Crystal & Space group & Case & Functional & Remark & Result \\
\hline
RuCrCN & P$\bar{6}$m2 & using the RuMoCN cell parameters & DFT (PBEsol) & doubtful & electronic density of states near the Fermi level (within about 0.2 eV) 0.727 states/eV per atom \\
HfSi$_{4}$C$_{3}$Ge$_{2}$ & I$\bar{4}$m2 & -2% uniaxial strain parallel to [001] & DFT (PBEsol) & - & electronic density of states near the Fermi level (within about 0.2 eV) 0.286 states/eV per atom; uniaxial stress σ (positive in tension) -2.714 GPa \\
TaWS$_{2}$Se$_{2}$ & P3m1 & external pressure of 4 GPa & DFT-LDA & - & electronic density of states near the Fermi level (within about 0.2 eV) 0.433 states/eV per atom \\
Ga$_{2}$SeTe$_{2}$ & R$\bar{3}$m & - & WC & - & electronic density of states near the Fermi level (within about 0.2 eV) 0.486 states/eV per atom \\
NbW$_{2}$Mo intermetallic & Cmm2 & -3% biaxial (010) strain at constant perpendicular cell length & DFT (PBEsol) & - & electronic density of states near the Fermi level (within about 0.2 eV) 0.408 states/eV per atom; average Fermi velocity 7.931 10⁵ m/s; energy relative to the unstrained structure 63.38 meV/atom; avg. in-plane stress (+ = tension) -22.21 GPa \\
calcium niobium tungsten oxide Ca$_{2}$NbWO$_{6}$ & P4/m & external pressure of 8 GPa & DFT-LDA & - & electronic density of states near the Fermi level (within about 0.2 eV) 0.276 states/eV per atom \\
Si$_{2}$C$_{3}$ & Imma & - & DFT (PBEsol) & doubtful: the k-mesh, or the interpolation on it, may be too coarse & electronic density of states near the Fermi level (within about 0.2 eV) 0.245 states/eV per atom \\
HfN & F-43m & - & DFT (PBEsol) & - & electronic density of states near the Fermi level (within about 0.2 eV) 0.317 states/eV per atom; E − E(P63/mmc) 330.7 meV/atom \\
Zr$_{4}$Al$_{2}$CN & P$\bar{3}$m1 & -4.5% uniaxial strain parallel to [11$\bar{2}$0] & PW91 & - & electronic density of states near the Fermi level (within about 0.2 eV) 0.376 states/eV per atom \\
Ga$_{2}$Al$_{3}$ intermetallic & C2/m & - & r2SCAN meta-GGA & - & electronic density of states near the Fermi level (within about 0.2 eV) 0.376 states/eV per atom \\
Ga2SbCl & P-6m2 & - & rev-vdW-DF2 & - & electronic density of states near the Fermi level (within about 0.2 eV) 0.252 states/eV per atom \\
ReSSe & - & nanosheet & vdW-DF-C09 & - & electronic density of states near the Fermi level (within about 0.2 eV) 0.441 states/eV per atom \\
Ca$_{4}$Ag$_{2}$PbBi intermetallic & R$\bar{3}$m & - & DFT (PBEsol) & - & electronic density of states near the Fermi level (within about 0.2 eV) 0.287 states/eV per atom \\
magnesium tin cadmium sulfide MgSn$_{2}$Cd$_{2}$S$_{5}$ & Imm2 & +0.8% equibiaxial strain in (010) & DFT-LDA & - & electronic density of states near the Fermi level (within about 0.2 eV) 0.136 states/eV per atom; energy relative to the unstrained structure 1.359 meV/atom; avg. in-plane stress (+ = tension) 1.297 GPa \\
cobalt nickel silicide CoNi$_{2}$Si$_{6}$ & I4/mmm & external pressure of 3 GPa & DFT (PBEsol) & - & electronic density of states near the Fermi level (within about 0.2 eV) 0.143 states/eV per atom \\
Zr6Au2Cu & C2/m & +2.4% shear strain between [010] and [100] & DFT (PBE) & - & electronic density of states near the Fermi level (within about 0.2 eV) 0.590 states/eV per atom; energy relative to the unstrained structure 1.969 meV/atom; shearing stress 1.239 GPa \\
AgIn$_{2}$Sn$_{2}$ intermetallic & Fmm2 & - & DFT (PBEsol) & - & electronic density of states near the Fermi level (within about 0.2 eV) 0.465 states/eV per atom \\
AlSn intermetallic & R$\bar{3}$m & - & DFT (PBE) & - & electronic density of states near the Fermi level (within about 0.2 eV) 0.489 states/eV per atom; average Fermi velocity 13.67 10⁵ m/s; E − E(C2/m) 51.67 meV/atom \\
TaWGe2Si2 & C2/m & - & DFT (PBE) & doubtful: the k-mesh, or the interpolation on it, may be too coarse & electronic density of states near the Fermi level (within about 0.2 eV) 0.257 states/eV per atom \\
cobalt germanide CoGe$_{2}$ & P$\bar{3}$m1 & - & DFT (PBEsol) & - & electronic density of states near the Fermi level (within about 0.2 eV) 0.651 states/eV per atom; highest spin magnetic moment among all atomic sites 0.000 Bohr magnetons \\
tantalum titanium carbide Ta$_{2}$TiC$_{3}$ & Immm & - & r2SCAN meta-GGA & - & electronic density of states near the Fermi level (within about 0.2 eV) 0.291 states/eV per atom \\
scandium iridium silicide ScIrSi$_{3}$ & I4mm & - & LAK & - & electronic density of states near the Fermi level (within about 0.2 eV) 0.264 states/eV per atom \\
TiNbN2 & P4/mmm & +0.8% uniaxial strain along [001] & AM05 & doubtful: the k-mesh, or the interpolation on it, may be too coarse & electronic density of states near the Fermi level (within about 0.2 eV) 0.466 states/eV per atom; average Fermi velocity 7.628 10⁵ m/s \\
bismuth tantalum selenide BiTaSe$_{4}$ & P$\bar{6}$m2 & -1.5% equibiaxial strain in (0001) & PBE+D3(BJ) & - & electronic density of states near the Fermi level (within about 0.2 eV) 0.739 states/eV per atom; energy relative to the unstrained structure 4.600 meV/atom; avg. in-plane stress (+ = tension) -1.920 GPa \\